Simulation summary

[a mean-field microkinetic model on RPBE//rev-vdW-DF2 (worse than guessing on published processes)] thermal atomic layer deposition of Ir on Ir(111) from IrCl(CO)3 and Si2H6, with IrCl(CO)3 dosed first, doses: 10 Pa for 2 s then 100 Pa for 10 s, with 5 s purges (remark: this model missed its lab check; the model has no sink for the precursor's carbon, so any that stays limits growth; some by-products' volatility is assumed; no growth of Ir, with solid Ir3Si4 favoured; that may be false, as this functional puts deposition too far uphill): net growth per cycle (GPC) of Ir at 100 °C = 0.00 atoms/nm²